Simulation summary

Crystal & Space group & Method & Lowest Γ-point phonon frequency excluding acoustic modes (imaginary reported as negative) [cm-1] \\
\hline
HgCdSTe & P3m1 & MACE-MPA-0 (machine-learned potential) & 26.73 \\